DFT results

PBE predicts that Zn6CN2Te (Pmn21, no. 31) ((100) plane strained biaxially by +3.6%, remaining dimensions unchanged) has a mean distance to the closest neighbouring atom of 1.988 Å, a minimum first-shell distance around Zn of 1.919 Å and a maximum first-shell Zn–neighbour separation r_max of 2.074 Å. PBEsol gives Ta2Mo2Co11Ni (Amm2, no. 38) ((001) in-plane biaxial strain of -2.25%) a maximum first-shell Ta–neighbour separation r_max of 2.558 Å and an out-of-plane strain ε_⊥ for the (001) orientation of 1.866 %. PBEsol gives Pb3C2Ge (Imm2, no. 44) an enthalpy of formation of 1.15 eV per atom. PBEsol gives MoMn (Cmmm, no. 65) a magnetic moment per atom of 0.66 μB/atom.